{"compound": "Mg4LaZn3", "space_group": "P4/mmm", "method": "r2SCAN+SOC", "density of electronic states g(E) within roughly 0.2 eV on either side of the Fermi level [states/eV per atom]": 0.646}
{"compound": "KAg2VO4", "space_group": "I-42m", "system": "at 2.5 GPa", "method": "r²SCAN", "static k value": 12.5}
{"compound": "Sc2In2AlN5", "space_group": "R-3m", "method": "LDA", "V/N [Å^3/atom]": 11.0}
{"compound": "Cu2ZnSiS2Te2", "space_group": "Fmm2", "method": "SCAN", "remark": "doubtful: it includes the strain energy of another functional's geometry", "ΔE_f [eV/atom]": -0.36}
{"compound": "niobium digermanide", "space_group": "No. 70", "method": "HSEsol+SOC", "V/N [Å^3/atom]": 15.8}
{"compound": "Na₂Li₄AsSb", "space_group": "No. 25", "method": "PET-MAD-S 1.6 (machine-learned potential)", "arithmetic mean of the Voigt and Reuss shear moduli [GPa]": 17.58, "VRH-averaged elastic modulus E [GPa]": 40.91, "Poisson's ratio (Hill)": 0.164, "longitudinal wave speed c_L in a polycrystal [km s⁻¹]": 4.030, "isotropic aggregate V_S [km s⁻¹]": 2.555, "elastic Debye temperature θ_D [K]": 304.0}
{"compound": "Ti2SbS", "space_group": "R3m", "method": "BLYP", "remark": "doubtful: it includes the strain energy of another functional's geometry", "ΔE_f [eV/atom]": -0.76}
{"compound": "SbInS₃", "space_group": "No. 11", "method": "GGA-PBEsol", "static k value": 47.5}
{"compound": "CuAgHgSnSe₄", "space_group": "No. 82", "method": "HSE06", "V/N [Å^3/atom]": 26.5}
{"compound": "TaWMo3", "space_group": "I4mm", "method": "r²SCAN", "ρ_0 × λ (∥ c) [10⁻¹⁶ Ω m²]": 11.75}
{"compound": "CaZn₃Ge", "space_group": "No. 107", "method": "LDA", "remark": "doubtful: it includes the strain energy of another functional's geometry", "ΔE_f [eV/atom]": -0.35}
{"compound": "FePtNi₁₀", "space_group": "No. 12", "method": "HSE12", "calculated energy gap [eV]": 0.00}
{"compound": "PdIn", "space_group": "Pm-3m", "system": "+2% biaxial strain in the (111) plane", "method": "HSE06", "V/N [Å^3/atom]": 17.9}
{"compound": "zirconium dioxide", "space_group": "No. 12", "experiment": "ZrO2 (monoclinic, P21/c): density = 5.65 g/cm³", "method": "r²SCAN", "density ρ [g/cm³]": 4.592, "⟨d_NN⟩ [Å]": 2.006, "unit cell dimension a [Å]": 13.26, "lattice parameter b [Å]": 3.986, "lattice parameter c [Å]": 7.058, "conventional unit-cell parameter β [°]": 107.2}
{"compound": "AgPt", "space_group": "No. 129", "system": "superlattice, 4/4 stacking", "method": "r²SCAN", "density ρ [g/cm³]": 15.57, "⟨d_NN⟩ [Å]": 2.794, "unit cell dimension a [Å]": 2.810, "lattice parameter c [Å]": 16.37, "Ag–neighbour distance averaged over the 12 closest atoms [Å]": 2.873, "Pt–neighbour distance averaged over the 12 closest atoms [Å]": 2.804}
{"compound": "SrMg₂Zr₃N₆", "space_group": "No. 12", "method": "r²SCAN", "longitudinal wave speed c_L in a polycrystal [km s⁻¹]": 7.805, "isotropic aggregate V_S [km s⁻¹]": 4.612, "elastic Debye temperature θ_D [K]": 651.3}
{"compound": "MgBe₂As₂", "space_group": "No. 164", "method": "r²SCAN", "V/N [Å^3/atom]": 15.9}
{"compound": "double perovskite NaLa₂TaO₆", "system": "biaxially strained by -1.6% in the (010) plane", "method": "GGA-PBEsol", "calculated smallest valence-to-conduction band gap at the same k-point [eV]": 4.048}
{"compound": "GdTeF", "space_group": "No. 129", "method": "r²SCAN", "m_h* (harmonic average over directions) [m₀]": 0.365, "arithmetic mean of the Voigt and Reuss shear moduli [GPa]": 37.68, "VRH-averaged elastic modulus E [GPa]": 96.40, "stiffness matrix element C11 [GPa]": 128.0, "stiffness matrix element C12 [GPa]": 61.98, "stiffness matrix element C13 [GPa]": 56.78}
{"compound": "AgCuZnSiSe₄", "space_group": "No. 82", "system": "biaxially strained by -0.5% in the (100) plane", "method": "GGA-PBEsol", "calculated smallest valence-to-conduction band gap at the same k-point [eV]": 0.252}
{"compound": "Ir₂AgAuSn₈", "space_group": "No. 139", "system": "under +6.75% shear between [001] and [100]", "method": "HSE06", "calculated energy gap [eV]": 0.00}
{"compound": "Mg₂W₃O₈", "space_group": "No. 186", "method": "vdW-DF3-opt2", "remark": "doubtful: the cells may differ in a second way, such as a distortion that only some of them made, so their differences needn't come from the stated change", "calculated smallest valence-to-conduction band gap at the same k-point [eV]": 1.028}
{"compound": "MgY₃C", "space_group": "No. 221", "method": "MACE-MPA-0 (machine-learned potential)", "longitudinal wave speed c_L in a polycrystal [km s⁻¹]": 5.322, "isotropic aggregate V_S [km s⁻¹]": 3.072, "elastic Debye temperature θ_D [K]": 349.5}
{"compound": "Ti₂MoPd", "space_group": "No. 123", "method": "HSE06", "density of electronic states g(E) within roughly 0.2 eV on either side of the Fermi level [states/eV per atom]": 0.494, "Fermi-surface average of v_F [10⁵ m/s]": 4.616}